Simulation summary

Within DFT (r2SCAN), La₃Pt₄Ga₂ in C2/m is found to have a C46 of -3.6 GPa. Within DFT (r2SCAN), TiNiRhCu in Pmmm is found to have an occupation n_3d per Ti atom of 2.9, an occupied Ti 3d band center relative to the Fermi level of -3.21 eV, an occupation n_3d per Ni atom of 8.9, an occupied Ni 3d band center relative to the Fermi level of -2.29 eV, an occupation n_4d per Rh atom of 8.4 and an occupied Rh 4d band center relative to the Fermi level of -3.55 eV. Hf4RhIr2 in R-3m was studied in DFT (r2SCAN), where its product of resistivity and electron mean free path along the least favourable axis equals 15.5 ×10⁻¹⁶ Ω m². MgRuGe in I4mm was studied in DFT (r2SCAN), where its small-sphere absorption in water over the 400–700 nm range equals 8.6 μm²/μm³ and its small-sphere absorption in water over the 700–1350 nm range equals 1.8 μm²/μm³. Within hybrid DFT (HSE06), AgSe₂O₅ in C2/c is found to have a max. abs. magnetic moment per Ag atom (within atomic spheres) of 0.46 Bohr magnetons. Within DFT (r2SCAN), Pd₅Zn in C2/m is found to have an electronic density of states at the Fermi level N(E_F) of 1.20 per eV per atom. CaCu2Au4 in I4/mmm was studied in DFT (r2SCAN), where its average Ca Bader charge equals 1.47 e, its average Cu Bader charge equals 0.29 e and its average Au Bader charge equals -0.51 e. Within DFT (r2SCAN), Zr₅AlPb₃ in P6₃/mcm is found to have an avg. Bader vol. (Zr) of 17.8 Å^3, an avg. Bader vol. (Al) of 20.6 Å^3 and an avg. Bader vol. (Pb) of 30.3 Å^3. Within DFT (r2SCAN), ScTiBe₂Si₂ in P-3m1 is found to have an avg. Bader vol. (Sc) of 11.1 Å^3, an avg. Bader vol. (Ti) of 10.5 Å^3, an avg. Bader vol. (Be) of 3.5 Å^3 and an avg. Bader vol. (Si) of 26.9 Å^3. La₄SnAs₂ in I-42d was studied in r2SCAN+rVV10, where its product of resistivity and electron mean free path along the least favourable axis equals 36.5 ×10⁻¹⁶ Ω m² and its spin polarization of the current equals 0.0 %. LaAu₂Ge₂ in I4/mmm was studied in DFT (r2SCAN), where its occupation n_4s per Ge atom equals 1.4, its occupied Ge 4s band center relative to the Fermi level equals -9.11 eV, its occupation n_4p per Ge atom equals 3.0 and its occupied Ge 4p band center relative to the Fermi level equals -3.71 eV. Rb₂BiPuO₆ in Fm-3m was studied in hybrid DFT (HSE06), where its computed min. direct gap equals 2.27 eV.